DFT results

At the rev-vdW-DF2 level, Ga in place of one Ti atom 5.1 Å below the Si/Ti-terminated Ti5Si3(0001) surface shows a vertical offset of Ga above the highest atoms of the clean substrate of -5.14 Å, a deviation of the gallium atom from the regular lattice position of 0.18 Å, a r(Ga–nearest Si) of 2.63 Å, a r(Ga–nearest Ti) of 2.99 Å, a QTAIM charge of Ga of -0.22 e and a maximum relaxation distance of any host atom of 0.20 Å.